Relaxed structures from a DFT study of the reaction O-Sb(NMe2)2* + H2O → O-Sb(NMe2)(OH)* + HNMe2 (co-reactant's ligand exchange; following O-H* + Sb(NMe2)3 → O-Sb(NMe2)2* + HNMe2; the grafted Sb is bonded to one O of the surface) on α-cristobalite SiO2(101) with 4.9 single silanols per nm²

They can include metastable forms and reference structures, such as a clean host or a free molecule. Learned potentials proposed many of the starting structures, and made any amorphous part.

A slab (C4H27N2O64SbSi32), relaxed in r2SCAN+rVV10 with the first 40 atoms held:
130
Lattice="12.8567 0 0 -2.0524 12.6918 0 0 0 27.5" pbc="T T F"
H 7.08 2.814 6
H 3.353 5.987 6
H -0.375 9.16 6
H 8.755 12.333 6
H 1.73 0.184 6.474
H 10.859 3.357 6.474
H 7.132 6.53 6.474
H 3.405 9.703 6.474
O 5.86 1.102 7.332
O 2.133 4.275 7.332
O 11.262 7.448 7.332
O 7.535 10.621 7.332
Si 6.589 2.542 7.355
Si 2.862 5.715 7.355
Si -0.866 8.888 7.355
Si 8.264 12.061 7.355
Si 2.254 0.294 7.843
O 9.266 0.518 7.774
Si 11.383 3.467 7.843
O 5.539 3.691 7.774
Si 7.656 6.64 7.843
O 1.812 6.864 7.774
Si 3.929 9.813 7.843
O 10.942 10.037 7.774
O 0 2.816 7.898
O 9.129 5.989 7.898
O 5.402 9.162 7.898
O 1.675 12.335 7.898
Si 5.232 0.017 8.345
O 2.383 1.84 8.29
Si 1.505 3.19 8.345
O 11.512 5.013 8.29
Si 10.634 6.363 8.345
O 7.785 8.186 8.29
Si 6.907 9.536 8.345
O 4.058 11.358 8.29
O 7.806 2.577 8.414
O 4.078 5.75 8.414
O 0.351 8.923 8.414
O 9.48 12.096 8.414
Si 9.108 1.72 8.853
O 10.407 2.678 8.864
Si 5.375 4.89 8.861
O 6.68 5.844 8.864
Si 1.65 8.066 8.855
O 2.956 9.017 8.864
Si 10.777 11.238 8.85
O -0.775 12.191 8.865
O 5.235 0.661 9.829
O 1.521 3.857 9.805
O 10.661 6.996 9.828
O 6.953 10.161 9.827
O 10.552 10.665 10.343
O 8.94 1.151 10.357
O 5.176 4.333 10.369
O 1.451 7.519 10.365
O 0.106 2.153 11.216
Si 0.863 3.587 11.245
O 9.189 5.328 11.231
O 5.498 8.472 11.227
O 1.756 11.659 11.209
Si 4.586 0.39 11.285
Si 9.983 6.741 11.262
Si 6.274 9.895 11.257
O -0.18 4.774 11.586
O 8.966 7.95 11.595
O 5.247 11.097 11.571
O 3.574 1.582 11.682
Si 9.404 1.357 11.897
Si 5.632 4.511 11.917
Si 1.909 7.712 11.907
Si 11.053 10.86 11.869
O 7.117 3.923 12.149
O 3.388 7.113 12.143
O -0.336 10.229 12.061
O 10.886 0.782 12.169
O 9.488 2.921 12.292
O 2.039 3.638 12.341
O 5.739 6.074 12.326
O 2.015 9.264 12.343
O -1.678 12.42 12.263
O 5.778 0.378 12.383
Si 12.445 1.134 12.376
Si 8.661 4.303 12.378
O 11.132 6.752 12.403
Si 4.936 7.471 12.38
O 7.42 9.923 12.4
Si 1.195 10.662 12.365
Si -0.398 5.888 12.742
Si 8.747 9.067 12.748
Si 5.051 12.212 12.729
O 8.356 0.541 12.82
Si 3.303 2.73 12.804
O 0.865 6.894 12.838
O 10.012 10.071 12.833
O 4.608 3.7 12.871
O -0.133 1.837 13.821
O 8.89 5.013 13.833
O 5.151 8.21 13.826
O 1.382 11.448 13.752
H 0.809 1.897 14.07
O 2.81 2.12 14.207
H 9.796 4.965 14.169
O -0.728 5.149 14.158
H 6.054 8.177 14.172
O 8.429 8.331 14.168
H 4.948 10.504 14.158
O 4.833 11.463 14.16
H -0.395 4.25 14.268
H 8.716 7.414 14.255
H 5.676 0.916 14.754
H 3.255 1.395 14.791
H -1.73 11.052 15.086
H -0.735 12.511 15.142
Sb 1.878 11.136 15.633
C -1.1 11.673 15.736
C 5.305 1.111 15.756
N 3.962 0.528 15.916
H 5.232 2.196 15.881
N 0.007 10.916 16.285
H -0.997 9.052 16.365
H 6.03 0.73 16.485
H -1.739 12.07 16.536
C -0.393 9.718 16.996
C 3.396 0.956 17.2
H 3.265 2.043 17.178
H 0.482 9.16 17.336
H 2.427 0.491 17.366
H -0.991 9.971 17.88
H 4.05 0.715 18.049

A slab (C4H29N2O65SbSi32), relaxed in r2SCAN+rVV10 with the first 40 atoms held:
133
Lattice="12.8567 0 0 -2.0524 12.6918 0 0 0 27.5" pbc="T T F"
H 7.08 2.814 6
H 3.353 5.987 6
H -0.375 9.16 6
H 8.755 12.333 6
H 1.73 0.184 6.474
H 10.859 3.357 6.474
H 7.132 6.53 6.474
H 3.405 9.703 6.474
O 5.86 1.102 7.332
O 2.133 4.275 7.332
O 11.262 7.448 7.332
O 7.535 10.621 7.332
Si 6.589 2.542 7.355
Si 2.862 5.715 7.355
Si -0.866 8.888 7.355
Si 8.264 12.061 7.355
Si 2.254 0.294 7.843
O 9.266 0.518 7.774
Si 11.383 3.467 7.843
O 5.539 3.691 7.774
Si 7.656 6.64 7.843
O 1.812 6.864 7.774
Si 3.929 9.813 7.843
O 10.942 10.037 7.774
O 0 2.816 7.898
O 9.129 5.989 7.898
O 5.402 9.162 7.898
O 1.675 12.335 7.898
Si 5.232 0.017 8.345
O 2.383 1.84 8.29
Si 1.505 3.19 8.345
O 11.512 5.013 8.29
Si 10.634 6.363 8.345
O 7.785 8.186 8.29
Si 6.907 9.536 8.345
O 4.058 11.358 8.29
O 7.806 2.577 8.414
O 4.078 5.75 8.414
O 0.351 8.923 8.414
O 9.48 12.096 8.414
Si 9.103 1.72 8.849
Si 5.381 4.894 8.848
O 10.409 2.671 8.865
O 6.68 5.852 8.861
Si 1.649 8.063 8.853
O 2.951 9.02 8.865
Si 10.776 11.24 8.85
O -0.772 12.188 8.867
O 5.215 0.62 9.849
O 1.55 3.806 9.832
O 10.683 7.011 9.82
O 6.949 10.178 9.823
O 8.879 1.153 10.343
O 5.217 4.322 10.345
O 1.459 7.471 10.346
O 10.538 10.689 10.35
O 9.281 5.287 11.204
O 5.46 8.523 11.204
Si 4.612 0.411 11.337
O 0.15 2.102 11.266
Si 0.917 3.53 11.286
Si 10.032 6.72 11.259
Si 6.278 9.919 11.26
O 1.755 11.693 11.368
O -0.138 4.72 11.598
O 8.986 7.897 11.611
O 5.281 11.13 11.617
O 3.625 1.629 11.721
Si 9.423 1.327 11.857
Si 5.724 4.555 11.865
Si 1.949 7.649 11.878
Si 11.054 10.827 11.875
O 10.894 0.68 11.982
O -0.333 10.18 12.009
O 7.192 3.926 12.102
O 3.433 7.053 12.1
O 5.861 6.129 12.218
O 9.566 2.885 12.268
Si 4.971 7.468 12.337
O 2.048 9.21 12.282
O 5.819 0.42 12.415
Si 12.408 1.076 12.373
O 2.067 3.589 12.412
Si 8.742 4.269 12.352
O 11.195 6.737 12.386
O 7.433 9.883 12.394
Si 1.188 10.578 12.397
O -1.664 12.372 12.356
Si -0.355 5.846 12.737
O 8.407 0.552 12.842
Si 3.426 2.8 12.841
O 4.67 3.831 12.832
O 0.921 6.839 12.835
Si 8.754 9.023 12.75
O 10.023 10.024 12.832
Si 5.081 12.249 12.774
O 12.516 1.792 13.825
O 8.966 4.984 13.805
O 5.166 8.157 13.807
O 1.281 11.137 13.908
H 9.868 4.926 14.152
O -0.705 5.114 14.153
H 6.061 8.103 14.169
O 8.441 8.294 14.175
O 4.846 11.524 14.211
O 3.33 2.257 14.342
H -0.381 4.21 14.262
H 8.714 7.372 14.254
H 5.08 10.591 14.259
H -0.349 12.48 14.31
H 0.21 1.33 14.49
H 2.644 1.599 14.6
H -1.407 8.806 14.922
O 1.572 0.357 15.082
H -1.021 10.469 15.383
Sb 2.029 10.211 15.513
H 4.753 0.444 15.577
H 0.138 6.979 15.637
C -0.931 9.426 15.692
H 0.136 12.594 15.758
N 0.455 9.052 15.871
H 1.71 7.423 16.31
C 0.647 7.682 16.304
C 4.438 0.232 16.599
H -1.501 9.299 16.622
N 1.361 11.867 16.608
H 4.016 1.155 17.007
H 3.268 12.659 17.196
H 0.257 7.526 17.319
H 0.228 10.736 17.973
C 0.959 11.544 17.976
H 0.497 12.425 18.434
H 1.805 11.25 18.614

A slab (C4H29N2O65SbSi32), relaxed in r2SCAN+rVV10 with the first 40 atoms held:
133
Lattice="12.8567 0 0 -2.0524 12.6918 0 0 0 27.5" pbc="T T F"
H 7.08 2.814 6
H 3.353 5.987 6
H -0.375 9.16 6
H 8.755 12.333 6
H 1.73 0.184 6.474
H 10.859 3.357 6.474
H 7.132 6.53 6.474
H 3.405 9.703 6.474
O 5.86 1.102 7.332
O 2.133 4.275 7.332
O 11.262 7.448 7.332
O 7.535 10.621 7.332
Si 6.589 2.542 7.355
Si 2.862 5.715 7.355
Si -0.866 8.888 7.355
Si 8.264 12.061 7.355
Si 2.254 0.294 7.843
O 9.266 0.518 7.774
Si 11.383 3.467 7.843
O 5.539 3.691 7.774
Si 7.656 6.64 7.843
O 1.812 6.864 7.774
Si 3.929 9.813 7.843
O 10.942 10.037 7.774
O 0 2.816 7.898
O 9.129 5.989 7.898
O 5.402 9.162 7.898
O 1.675 12.335 7.898
Si 5.232 0.017 8.345
O 2.383 1.84 8.29
Si 1.505 3.19 8.345
O 11.512 5.013 8.29
Si 10.634 6.363 8.345
O 7.785 8.186 8.29
Si 6.907 9.536 8.345
O 4.058 11.358 8.29
O 7.806 2.577 8.414
O 4.078 5.75 8.414
O 0.351 8.923 8.414
O 9.48 12.096 8.414
Si 9.103 1.72 8.847
Si 5.383 4.897 8.842
Si 10.774 11.237 8.85
O 10.409 2.672 8.865
O 6.681 5.853 8.862
Si 1.65 8.065 8.856
O 2.952 9.02 8.864
O -0.773 12.186 8.867
O 1.57 3.8 9.839
O 10.683 7.019 9.816
O 6.941 10.189 9.819
O 5.22 0.593 9.86
O 8.868 1.156 10.338
O 5.226 4.32 10.34
O 10.521 10.657 10.334
O 1.469 7.488 10.358
O 0.149 2.101 11.246
O 9.284 5.304 11.203
O 5.455 8.55 11.214
Si 0.915 3.52 11.285
Si 10.038 6.735 11.259
Si 6.281 9.942 11.263
Si 4.632 0.399 11.353
O 1.763 11.7 11.454
O -0.121 4.72 11.603
O 8.993 7.907 11.622
O 5.289 11.156 11.633
O 3.659 1.646 11.7
Si 9.44 1.339 11.84
Si 5.754 4.58 11.846
O 10.899 0.673 11.942
Si 1.952 7.666 11.895
Si 11.057 10.815 11.852
O -0.334 10.159 11.963
O 7.208 3.936 12.104
O 3.439 7.07 12.116
O 9.594 2.898 12.239
O 5.874 6.15 12.194
Si 12.416 1.058 12.349
Si 8.765 4.276 12.348
Si 4.978 7.486 12.342
O 2.039 9.219 12.324
O -1.655 12.364 12.286
O 5.836 0.448 12.435
O 2.059 3.555 12.439
O 11.207 6.741 12.379
O 7.444 9.905 12.386
Si 1.151 10.576 12.458
Si -0.35 5.847 12.739
O 8.422 0.593 12.845
Si 3.454 2.824 12.787
O 4.692 3.857 12.82
O 0.93 6.833 12.841
Si 8.759 9.041 12.754
O 10.036 10.028 12.837
Si 5.108 12.279 12.788
O 12.527 1.732 13.81
O 8.985 4.967 13.809
O 5.189 8.15 13.818
O 1.157 11.078 13.989
H 9.887 4.915 14.156
O -0.711 5.111 14.15
H 6.096 8.133 14.155
O 8.412 8.326 14.178
O 4.912 11.586 14.242
O 3.337 2.244 14.314
H -0.396 4.205 14.262
H 8.752 7.434 14.31
H 5.019 10.63 14.292
H 0.263 1.212 14.425
H -0.989 8.398 14.674
H 4.179 2.098 14.756
H -0.207 12.335 14.766
H 2.152 1.103 15.016
O 1.471 0.431 15.196
H -0.911 10.046 15.309
H 0.756 6.732 15.52
C -0.703 9.002 15.548
Sb 2.158 10.111 15.509
N 0.688 8.818 15.9
C 1.034 7.464 16.286
H 3.313 12.653 16.312
H -1.356 8.714 16.383
H 2.111 7.378 16.459
H 3.886 0.872 16.713
N 1.689 11.463 16.907
C 2.448 12.69 16.982
H 0.529 7.183 17.22
H -0.204 12.18 17.516
H 0.068 10.438 17.728
C 0.538 11.419 17.784
H 4.872 0.171 18.001
H 0.851 11.588 18.822

A slab (C4H29N2O65SbSi32), relaxed in r2SCAN+rVV10 with the first 40 atoms held:
133
Lattice="12.8567 0 0 -2.0524 12.6918 0 0 0 27.5" pbc="T T F"
H 7.08 2.814 6
H 3.353 5.987 6
H -0.375 9.16 6
H 8.755 12.333 6
H 1.73 0.184 6.474
H 10.859 3.357 6.474
H 7.132 6.53 6.474
H 3.405 9.703 6.474
O 5.86 1.102 7.332
O 2.133 4.275 7.332
O 11.262 7.448 7.332
O 7.535 10.621 7.332
Si 6.589 2.542 7.355
Si 2.862 5.715 7.355
Si -0.866 8.888 7.355
Si 8.264 12.061 7.355
Si 2.254 0.294 7.843
O 9.266 0.518 7.774
Si 11.383 3.467 7.843
O 5.539 3.691 7.774
Si 7.656 6.64 7.843
O 1.812 6.864 7.774
Si 3.929 9.813 7.843
O 10.942 10.037 7.774
O 0 2.816 7.898
O 9.129 5.989 7.898
O 5.402 9.162 7.898
O 1.675 12.335 7.898
Si 5.232 0.017 8.345
O 2.383 1.84 8.29
Si 1.505 3.19 8.345
O 11.512 5.013 8.29
Si 10.634 6.363 8.345
O 7.785 8.186 8.29
Si 6.907 9.536 8.345
O 4.058 11.358 8.29
O 7.806 2.577 8.414
O 4.078 5.75 8.414
O 0.351 8.923 8.414
O 9.48 12.096 8.414
Si 9.102 1.719 8.849
Si 5.382 4.897 8.847
O 10.408 2.67 8.865
O 6.681 5.852 8.862
Si 1.648 8.064 8.856
O 2.952 9.019 8.864
Si 10.777 11.24 8.852
O -0.772 12.188 8.865
O 1.552 3.793 9.844
O 10.675 7.014 9.818
O 6.944 10.182 9.82
O 5.243 0.592 9.856
O 8.856 1.157 10.339
O 10.545 10.686 10.349
O 5.217 4.339 10.352
O 1.451 7.486 10.354
O 9.26 5.302 11.203
O 5.423 8.544 11.195
Si 6.251 9.935 11.247
Si 4.615 0.404 11.33
O 0.113 2.113 11.263
Si 0.893 3.527 11.292
Si 10.016 6.733 11.257
O 1.718 11.719 11.409
O 3.661 1.672 11.631
O -0.126 4.742 11.608
O 8.967 7.91 11.602
O 5.257 11.159 11.581
Si 9.402 1.338 11.852
Si 5.715 4.588 11.871
Si 1.919 7.681 11.892
Si 11.032 10.854 11.882
O 10.862 0.68 11.968
O 7.175 3.96 12.132
O 3.401 7.081 12.122
O -0.362 10.199 12.057
O 5.826 6.159 12.235
O 9.545 2.897 12.255
Si 4.938 7.503 12.343
O 2.014 9.241 12.297
O -1.701 12.395 12.349
O 5.788 0.417 12.449
Si 12.371 1.093 12.386
O 2.039 3.551 12.444
Si 8.735 4.287 12.359
O 11.175 6.745 12.385
O 7.396 9.89 12.388
Si 1.155 10.611 12.452
Si -0.373 5.862 12.75
Si 8.723 9.037 12.739
O 8.373 0.581 12.84
Si 3.428 2.798 12.768
O 4.653 3.846 12.83
O 0.891 6.871 12.848
O 9.983 10.045 12.82
Si 5.074 12.249 12.769
O 12.436 1.83 13.814
O 8.974 4.993 13.812
O 5.136 8.216 13.803
O 1.271 11.161 13.962
H 9.882 4.948 14.146
H 6.041 8.205 14.145
O 3.289 2.113 14.244
O -0.729 5.124 14.159
O 8.404 8.311 14.164
H 4.891 10.527 14.166
O 4.92 11.49 14.193
H -0.444 4.205 14.253
H 8.694 7.395 14.256
H 4.039 1.574 14.517
H 0.1 1.403 14.56
H -1.317 10.226 14.7
H 1.92 1.389 15.218
O 1.165 0.958 15.652
Sb 1.463 10.107 15.652
H 1.452 0.017 15.784
C -1.46 10.414 15.763
H 5.348 0.479 15.889
H 10.543 11.093 15.861
H 11.125 9.466 16.249
N -0.261 11.026 16.339
H 3.625 0.376 16.37
C 4.639 0.062 16.621
H 4.784 11.249 16.624
N 2.669 11.313 16.678
H 3.993 9.728 17.074
C 3.941 10.816 17.172
H 4.885 0.497 17.597
C -0.383 11.147 17.79
H -1.187 11.852 18.024
H 4.058 11.059 18.235
H 0.543 11.533 18.216
H -0.623 10.192 18.279

A slab (C4H29N2O65SbSi32), relaxed in r2SCAN+rVV10 with the first 40 atoms held:
133
Lattice="12.8567 0 0 -2.0524 12.6918 0 0 0 27.5" pbc="T T F"
H 7.08 2.814 6
H 3.353 5.987 6
H -0.375 9.16 6
H 8.755 12.333 6
H 1.73 0.184 6.474
H 10.859 3.357 6.474
H 7.132 6.53 6.474
H 3.405 9.703 6.474
O 5.86 1.102 7.332
O 2.133 4.275 7.332
O 11.262 7.448 7.332
O 7.535 10.621 7.332
Si 6.589 2.542 7.355
Si 2.862 5.715 7.355
Si -0.866 8.888 7.355
Si 8.264 12.061 7.355
Si 2.254 0.294 7.843
O 9.266 0.518 7.774
Si 11.383 3.467 7.843
O 5.539 3.691 7.774
Si 7.656 6.64 7.843
O 1.812 6.864 7.774
Si 3.929 9.813 7.843
O 10.942 10.037 7.774
O 0 2.816 7.898
O 9.129 5.989 7.898
O 5.402 9.162 7.898
O 1.675 12.335 7.898
Si 5.232 0.017 8.345
O 2.383 1.84 8.29
Si 1.505 3.19 8.345
O 11.512 5.013 8.29
Si 10.634 6.363 8.345
O 7.785 8.186 8.29
Si 6.907 9.536 8.345
O 4.058 11.358 8.29
O 7.806 2.577 8.414
O 4.078 5.75 8.414
O 0.351 8.923 8.414
O 9.48 12.096 8.414
Si 5.382 4.895 8.848
Si 10.774 11.24 8.849
Si 9.103 1.719 8.852
O 10.409 2.671 8.865
O 6.681 5.852 8.861
Si 1.65 8.064 8.852
O 2.952 9.02 8.865
O -0.772 12.185 8.868
O 1.553 3.801 9.834
O 10.686 7.007 9.821
O 6.961 10.182 9.819
O 5.213 0.611 9.854
O 8.88 1.153 10.346
O 5.221 4.329 10.348
O 1.46 7.479 10.348
O 10.514 10.688 10.345
O 9.306 5.263 11.204
O 5.48 8.512 11.187
Si 4.625 0.403 11.349
O 0.17 2.08 11.268
Si 0.927 3.514 11.289
Si 10.045 6.701 11.263
Si 6.292 9.912 11.254
O 1.764 11.688 11.395
O -0.136 4.695 11.608
O 8.99 7.867 11.623
O 5.286 11.114 11.609
O 3.644 1.624 11.739
Si 9.427 1.311 11.862
Si 5.734 4.562 11.866
Si 1.955 7.648 11.879
O -0.335 10.158 11.947
Si 11.052 10.81 11.862
O 10.902 0.671 11.976
O 7.2 3.929 12.098
O 3.444 7.064 12.09
O 5.87 6.133 12.229
O 9.563 2.865 12.289
Si 4.982 7.474 12.33
O 2.034 9.204 12.31
O 5.837 0.406 12.421
Si 12.418 1.057 12.372
O 2.078 3.581 12.413
Si 8.752 4.257 12.356
O 11.212 6.721 12.386
O 7.449 9.873 12.385
Si 1.164 10.571 12.399
O -1.662 12.349 12.36
Si -0.341 5.827 12.743
O 8.42 0.521 12.847
Si 3.442 2.804 12.849
O 4.681 3.84 12.833
O 0.939 6.816 12.83
Si 8.761 9.004 12.752
O 10.04 9.994 12.832
Si 5.091 12.221 12.779
O 12.521 1.772 13.825
O 8.973 4.982 13.805
O 5.171 8.187 13.791
O 1.177 11.118 13.918
H 9.873 4.922 14.156
O -0.681 5.104 14.166
H 6.063 8.13 14.161
O 8.44 8.287 14.181
H 5.009 10.518 14.206
O 4.861 11.471 14.203
H -0.374 4.193 14.264
H 8.704 7.363 14.263
O 3.354 2.28 14.357
H -0.263 12.467 14.378
H 0.226 1.321 14.486
H 2.671 1.622 14.622
H -0.955 7.798 14.874
O 1.619 0.396 15.106
H 4.709 0.213 15.34
H 10.94 10.035 15.332
H 0.607 7.361 15.583
Sb 1.691 10.066 15.564
C -0.325 7.898 15.768
H 0.131 12.669 15.827
N -0.077 9.295 16.085
C -1.311 10.043 16.247
C 4.561 0.07 16.41
H -1.115 11.078 16.518
H -0.843 7.403 16.597
N 1.408 11.812 16.651
H 4.298 1.041 16.838
H 3.455 12.432 16.856
H 10.946 9.588 17.045
C 1.233 11.588 18.087
H 0.461 10.839 18.266
H 2.159 11.26 18.58
H 0.924 12.525 18.561

A slab (C4H27N2O64SbSi32), relaxed in r2SCAN+rVV10 with the first 40 atoms held:
130
Lattice="12.8567 0 0 -2.0524 12.6918 0 0 0 27.5" pbc="T T F"
H 7.08 2.814 6
H 3.353 5.987 6
H -0.375 9.16 6
H 8.755 12.333 6
H 1.73 0.184 6.474
H 10.859 3.357 6.474
H 7.132 6.53 6.474
H 3.405 9.703 6.474
O 5.86 1.102 7.332
O 2.133 4.275 7.332
O 11.262 7.448 7.332
O 7.535 10.621 7.332
Si 6.589 2.542 7.355
Si 2.862 5.715 7.355
Si -0.866 8.888 7.355
Si 8.264 12.061 7.355
Si 2.254 0.294 7.843
O 9.266 0.518 7.774
Si 11.383 3.467 7.843
O 5.539 3.691 7.774
Si 7.656 6.64 7.843
O 1.812 6.864 7.774
Si 3.929 9.813 7.843
O 10.942 10.037 7.774
O 0 2.816 7.898
O 9.129 5.989 7.898
O 5.402 9.162 7.898
O 1.675 12.335 7.898
Si 5.232 0.017 8.345
O 2.383 1.84 8.29
Si 1.505 3.19 8.345
O 11.512 5.013 8.29
Si 10.634 6.363 8.345
O 7.785 8.186 8.29
Si 6.907 9.536 8.345
O 4.058 11.358 8.29
O 7.806 2.577 8.414
O 4.078 5.75 8.414
O 0.351 8.923 8.414
O 9.48 12.096 8.414
Si 10.777 11.238 8.849
Si 9.108 1.72 8.854
O 10.407 2.678 8.864
Si 5.375 4.89 8.861
O 6.68 5.845 8.864
Si 1.65 8.067 8.855
O 2.956 9.017 8.864
O -0.775 12.191 8.865
O 5.237 0.657 9.83
O 1.519 3.855 9.806
O 10.661 6.998 9.827
O 6.95 10.161 9.827
O 10.55 10.662 10.34
O 8.943 1.15 10.358
O 5.178 4.333 10.369
O 1.449 7.518 10.364
O 0.102 2.155 11.22
Si 0.861 3.588 11.246
O 9.188 5.329 11.228
O 5.49 8.476 11.228
O 1.753 11.661 11.212
Si 4.586 0.391 11.286
Si 9.98 6.743 11.26
Si 6.27 9.898 11.258
O -0.181 4.777 11.586
O 8.961 7.95 11.592
O 5.245 11.102 11.571
O 3.572 1.586 11.674
Si 9.405 1.358 11.898
Si 5.632 4.513 11.916
Si 1.908 7.712 11.906
Si 11.051 10.858 11.866
O 3.385 7.11 12.141
O -0.338 10.225 12.057
O 10.885 0.782 12.175
O 7.117 3.927 12.152
O 9.489 2.924 12.288
O 2.037 3.639 12.342
O 5.738 6.076 12.324
O 2.015 9.264 12.34
O -1.678 12.419 12.257
O 5.773 0.381 12.39
Si 12.445 1.133 12.378
Si 8.663 4.305 12.377
O 11.129 6.755 12.4
Si 4.932 7.471 12.38
O 7.415 9.922 12.401
Si 1.191 10.66 12.364
Si -0.402 5.891 12.741
Si 8.743 9.066 12.746
Si 5.049 12.217 12.73
O 8.353 0.546 12.82
Si 3.303 2.73 12.8
O 0.862 6.896 12.838
O 10.008 10.072 12.829
O 4.607 3.701 12.869
O -0.125 1.826 13.826
O 8.897 5.016 13.831
O 5.145 8.209 13.827
O 1.374 11.441 13.754
H 0.818 1.887 14.071
O 2.814 2.115 14.201
H 9.805 4.97 14.161
O -0.738 5.153 14.157
H 6.045 8.173 14.177
O 8.432 8.33 14.167
H 4.95 10.509 14.16
O 4.835 11.468 14.161
H -0.391 4.261 14.276
H 8.717 7.412 14.251
H 3.255 1.38 14.778
H 5.739 0.837 14.908
H -0.807 12.34 15.024
H 11.061 10.881 15.129
Sb 1.863 11.119 15.633
C -1.142 11.553 15.699
N 3.92 0.512 15.923
C 5.27 1.093 15.855
H 5.188 2.183 15.909
N -0.009 10.838 16.251
H -0.984 8.979 16.506
H -1.748 12.012 16.492
H 5.921 0.758 16.672
H 3.171 2.033 17.144
C -0.364 9.694 17.063
H 2.27 0.511 17.241
C 3.265 0.943 17.162
H 0.531 9.169 17.404
H -0.929 10.002 17.953
H 3.837 0.671 18.06

A slab (C4H27N2O64SbSi32), relaxed in r2SCAN+rVV10 with the first 40 atoms held:
130
Lattice="12.8567 0 0 -2.0524 12.6918 0 0 0 27.5" pbc="T T F"
H 7.08 2.814 6
H 3.353 5.987 6
H -0.375 9.16 6
H 8.755 12.333 6
H 1.73 0.184 6.474
H 10.859 3.357 6.474
H 7.132 6.53 6.474
H 3.405 9.703 6.474
O 5.86 1.102 7.332
O 2.133 4.275 7.332
O 11.262 7.448 7.332
O 7.535 10.621 7.332
Si 6.589 2.542 7.355
Si 2.862 5.715 7.355
Si -0.866 8.888 7.355
Si 8.264 12.061 7.355
Si 2.254 0.294 7.843
O 9.266 0.518 7.774
Si 11.383 3.467 7.843
O 5.539 3.691 7.774
Si 7.656 6.64 7.843
O 1.812 6.864 7.774
Si 3.929 9.813 7.843
O 10.942 10.037 7.774
O 0 2.816 7.898
O 9.129 5.989 7.898
O 5.402 9.162 7.898
O 1.675 12.335 7.898
Si 5.232 0.017 8.345
O 2.383 1.84 8.29
Si 1.505 3.19 8.345
O 11.512 5.013 8.29
Si 10.634 6.363 8.345
O 7.785 8.186 8.29
Si 6.907 9.536 8.345
O 4.058 11.358 8.29
O 7.806 2.577 8.414
O 4.078 5.75 8.414
O 0.351 8.923 8.414
O 9.48 12.096 8.414
Si 10.777 11.238 8.85
Si 9.108 1.72 8.854
O 10.407 2.678 8.864
Si 5.376 4.89 8.861
O 6.68 5.845 8.864
Si 1.65 8.067 8.855
O 2.956 9.018 8.864
O -0.775 12.191 8.865
O 5.236 0.658 9.83
O 1.519 3.855 9.806
O 10.661 6.998 9.826
O 6.95 10.162 9.827
O 10.55 10.662 10.341
O 8.943 1.15 10.358
O 5.178 4.333 10.369
O 1.451 7.519 10.364
O 0.1 2.158 11.223
Si 0.86 3.59 11.247
O 9.186 5.332 11.228
O 5.489 8.479 11.229
O 1.751 11.664 11.213
Si 4.584 0.394 11.285
Si 9.979 6.745 11.259
Si 6.269 9.9 11.258
O -0.181 4.781 11.585
O 8.962 7.954 11.589
O 5.246 11.106 11.57
O 3.572 1.589 11.673
Si 9.404 1.36 11.898
Si 5.632 4.515 11.916
Si 1.908 7.714 11.906
Si 11.05 10.859 11.866
O 3.385 7.113 12.145
O -0.338 10.227 12.059
O 10.883 0.783 12.177
O 7.117 3.928 12.154
O 9.489 2.926 12.287
O 2.036 3.642 12.343
O 5.738 6.079 12.322
O 2.015 9.267 12.34
O -1.68 12.42 12.256
O 5.772 0.384 12.389
Si 12.444 1.133 12.38
Si 8.663 4.307 12.377
O 11.127 6.757 12.4
Si 4.933 7.474 12.381
O 7.415 9.925 12.401
Si 1.191 10.663 12.365
Si -0.403 5.894 12.741
Si 8.743 9.068 12.745
Si 5.048 12.219 12.729
O 8.352 0.549 12.821
Si 3.303 2.733 12.8
O 0.861 6.899 12.837
O 10.008 10.073 12.831
O 4.606 3.705 12.869
O -0.126 1.823 13.829
O 8.898 5.017 13.831
O 5.148 8.209 13.828
O 1.373 11.443 13.755
H 0.818 1.886 14.072
O 2.816 2.118 14.201
H 9.806 4.97 14.161
O -0.74 5.156 14.156
H 8.72 7.413 14.249
H 6.051 8.174 14.173
O 8.427 8.328 14.163
H 4.952 10.511 14.16
O 4.832 11.47 14.16
H -0.386 4.268 14.281
H 3.26 1.385 14.777
H 5.74 0.857 14.884
H -1.741 10.887 15.104
H -0.79 12.375 15.078
Sb 1.883 11.127 15.631
C -1.121 11.554 15.715
C 5.281 1.107 15.836
N 3.935 0.52 15.92
H 5.195 2.196 15.893
N 0.017 10.852 16.275
H -0.937 8.972 16.469
H -1.759 11.967 16.508
H 5.944 0.774 16.645
H 3.177 2.042 17.135
C -0.331 9.68 17.051
C 3.291 0.954 17.164
H 2.306 0.504 17.263
H 0.568 9.158 17.386
H -0.907 9.957 17.943
H 3.882 0.702 18.055
